First-principles data

[DFT (PBEsol)] MgZn2InGaO6 (Pm), +1.5% biaxial strain in the (001) plane: electron effective mass m* = 0.19 m0
[DFT (PBEsol)] Mn2PtAl3 intermetallic (#47), magnetic moments in a 90° spiral: net magnetic moment μ = 0.00 Bohr magnetons per atom